Computed values

When the (010) surface plane of CoNi5Zn6 in Cmmm (5.8 Å thick film) is calculated with PET-OMat-S (machine-learned potential), the specific surface energy is 1.53 J/m².
When the (11-20) surface plane of ordered GeS0.5Te0.5 in R3m (8.0 Å thick film) is calculated with DFT (PBEsol), the specific surface energy is 0.28 J/m².
We ran DFT (PBEsol) on the (11-20) surface plane of Ga2Al2P3As in P3m1 (5.8 Å thick film) and found that its specific surface energy is 0.84 J/m².
We ran r2SCAN+rVV10 on the (100) surface plane of Y2NBi in P4/nmm (4.5 Å thick film) and found that its specific surface energy is 1.11 J/m².
When the (110) surface plane of Au3Ag2 in I4/mmm (8.1 Å thick film) is calculated with r2SCAN meta-GGA, the specific surface energy is 1.03 J/m².
We ran r2SCAN+D3(BJ) on the (101) surface plane of V8W in I4/mmm (5.7 Å thick film) and found that its specific surface energy is 3.49 J/m².
We ran HSE06 hybrid DFT on the (001) surface of MnSe2O5 in C2/c (12.7 Å film) and found that its specific surface energy is 0.16 J/m².
We ran optB88-vdW on the (110) surface plane of ordered LaIn0.5Ga0.5 in P4/mmm (10.7 Å thick film) (remark: doubtful: it includes the strain energy of another functional's geometry) and found that its specific surface energy is 0.92 J/m².
We ran DFT (PBEsol) on the (11-20) surface plane of TiPdGe in P6_3mc (4.2 Å thick film) and found that its specific surface energy is 1.61 J/m².
We ran PET-OMAD-S (machine-learned potential) on the (001) surface of La5RuTe4 in I4/m (6.4 Å film) and found that its specific surface energy is 0.39 J/m².
We ran r2SCAN meta-GGA on the (010) surface plane of AcLaS4 in Cm (12.9 Å thick film) and found that its specific surface energy is 0.62 J/m².
When the (10-10) surface of Al5Si in P-62m (12.7 Å film) is calculated with DFT (PBEsol), the specific surface energy is 1.11 J/m².
We ran HSE06 hybrid DFT on the (010) surface of Al4GaP3As2 in Cm (5.9 Å film) and found that its specific surface energy is 0.95 J/m².
When the (110) surface plane of InCu3O2 in Cmce (4.6 Å thick film) is calculated with SevenNet-l3i5 (machine-learned potential), the specific surface energy is 0.41 J/m².
When the (001) surface plane of InCrO3 in Pnma (7.7 Å thick film) is calculated with DFT (PBEsol) (remark: not the ground state), the specific surface energy is 1.53 J/m².
When the (110) surface plane of ordered In0.5Al0.5S in C2/m (15.2 Å thick film) is calculated with DFT-LDA, the specific surface energy is 0.71 J/m².
When the (010) surface of MgBeSe2 in Cm (9.6 Å film) is calculated with PET-MAD-S 1.6+D3(BJ) (machine-learned potential), the specific surface energy is 0.60 J/m².
We ran DFT (PBEsol) on the (11-20) surface plane of Mn4AlC2As in P-6m2 (7.3 Å thick film) and found that its specific surface energy is 2.13 J/m².
We ran DFT-LDA on the (100) surface plane of Sc2Mn2CSi2 in I4/mmm (9.4 Å thick film) (remark: doubtful: it includes the strain energy of another functional's geometry) and found that its specific surface energy is 1.30 J/m².
When the (10-10) surface of NbMnAs in P-62m (5.6 Å film) is calculated with HSE06 hybrid DFT (remark: not the ground state; doubtful: it includes the strain energy of another functional's geometry), the specific surface energy is 1.36 J/m².
When the (001) surface of Co2Cu5 in C2/m (7.6 Å film) is calculated with r2SCAN+rVV10, the specific surface energy is 2.94 J/m².
When the (10-10) surface plane of TiPdAl in P6_3/mmc (15.4 Å thick film) is calculated with HSE06 hybrid DFT (remark: doubtful: it includes the strain energy of another functional's geometry), the specific surface energy is 2.11 J/m².
When the (10-10) surface plane of Mg2Tl in P-62m (14.1 Å thick film) is calculated with CHGNet 0.3.0 (machine-learned potential), the specific surface energy is 0.25 J/m².
We ran HSE06 hybrid DFT on the (0001) surface of corundum-type In2O3 in R-3c (9.7 Å film) and found that its specific surface energy is 1.23 J/m².
We ran HSE06 hybrid DFT on the (11-20) surface plane of BaPdP in P-6m2 (10.4 Å thick film) (remark: doubtful: it includes the strain energy of another functional's geometry) and found that its specific surface energy is 0.84 J/m².
When the (100) surface plane of YNbSi in P4/nmm (11.9 Å thick film) is calculated with DFT (PBEsol), the specific surface energy is 1.96 J/m².
We ran PET-OMAD-S (machine-learned potential) on the (11-20) surface plane of BaLa3 in R-3m (11.2 Å thick film) and found that its specific surface energy is 0.43 J/m².
We ran r2SCAN+rVV10 on the (100) surface of Na3CrO4 in I-42m (10.0 Å film) (remark: doubtful: it includes the strain energy of another functional's geometry) and found that its specific surface energy is 0.73 J/m².
We ran HSE06 hybrid DFT on the (100) surface plane of RuRh3 in I4/mmm (9.4 Å thick film) (remark: doubtful: it includes the strain energy of another functional's geometry) and found that its specific surface energy is 2.90 J/m².
When the (110) surface of MgNi2Sb in Fm-3m (6.5 Å film) is calculated with HSE06 hybrid DFT (remark: doubtful: it includes the strain energy of another functional's geometry), the specific surface energy is 1.02 J/m².
We ran HISS on the (10-10) surface plane of Ta2Co3Si in P6_3/mmc (8.3 Å thick film) (remark: doubtful: it includes the strain energy of another functional's geometry) and found that its specific surface energy is 3.44 J/m².
We ran r2SCAN+SOC on the (0001) surface of Mg2ScPd2 in P-3m1 (11.0 Å film) (remark: doubtful: it includes the strain energy of another functional's geometry) and found that its specific surface energy is 0.82 J/m².